Computed values

| Compound | Symmetry | Case | Method | Result |
|---|---|---|---|---|
| Ag9Cu | Pmmm | (1 1 0) surface plane, 9.3 Å thick | r²SCAN+D3(BJ)-ATM | work function 4.4 eV |
| MoFe4 | I4/m | (1 0 1) surface plane, 7.9 Å thick | DFT (PBEsol) | calculated band gap 0.0 eV |